DFT results

With HSE06+D3(BJ), we obtain for a neutral S vacancy (V<sub>S</sub>) (site 2 of 3) in Pt<sub>2</sub>Ti<sub>2</sub>S<sub>3</sub>Se<sub>5</sub> (space group Pm) (24-atom cell) a DOS near E<sub>F</sub> (about ±0.4 eV) of 0.174 states/eV per atom.
With hybrid DFT (HSE06), we obtain for neutral antisite Al on the Ga sublattice (Al<sub>Ga</sub>) (site 1 of 2) in ZnGa<sub>3</sub>Al<sub>12</sub> intermetallic (space group P4/mmm) (32-atom cell) a DOS near E<sub>F</sub> (about ±0.4 eV) of 0.360 states/eV per atom.
Calculations on Mn substituting for Co in CuCoGaO4 (space group Imma) (1 in 4) with DFT (PBEsol) (remark: not the ground state) yield a DOS near E<sub>F</sub> (about ±0.4 eV) of 0.549 states/eV per atom, a spin polarisation in the vicinity of the Fermi level of 5.43 %, a net spin magnetization integrated over the cell of 10.67 μB and a largest single-site spin moment (m<sub>max</sub>) of 3.027 μB.
With DFT (PBEsol), we obtain for Cr at the Re position (Cr<sub>Re</sub>) in lithium rhenium oxide Li<sub>2</sub>ReO<sub>3</sub> (space group R-3c) (1 in 8) (remark: doubtful) a DOS near E<sub>F</sub> (about ±0.4 eV) of 0.247 states/eV per atom, a spin polarisation in the vicinity of the Fermi level of 22.44 %, a net spin magnetization integrated over the cell of 5.194 μB and a largest single-site spin moment (m<sub>max</sub>) of 2.512 μB.
With DFT (r2SCAN), we obtain for a neutral Cu-on-Ag antisite in NiAgCu5 (space group I4mm) (35-atom cell) a DOS near E<sub>F</sub> (about ±0.4 eV) of 0.521 states/eV per atom.
With hybrid DFT (HSE06), we obtain for a neutral Ba vacancy (V<sub>Ba</sub>) (18-fold site) in Ba<sub>3</sub>Ag<sub>8</sub>Ga<sub>3</sub> intermetallic (space group P-1) (28-atom cell) a DOS near E<sub>F</sub> (about ±0.4 eV) of 0.379 states/eV per atom.
Calculations on a neutral C vacancy (V<sub>C</sub>) (next to 6 Ti) in titanium tungsten aluminum carbide Ti<sub>3</sub>WAl<sub>2</sub>C<sub>2</sub> (space group P3m1) (32-atom cell) with AM05 yield a DOS near E<sub>F</sub> (about ±0.4 eV) of 0.489 states/eV per atom.
Calculations on the barium tin antimonide Ba<sub>2</sub>Sn<sub>2</sub>Sb<sub>3</sub> (space group P-1) with optB88-vdW yield a DOS near E<sub>F</sub> (about ±0.4 eV) of 0.352 states/eV per atom.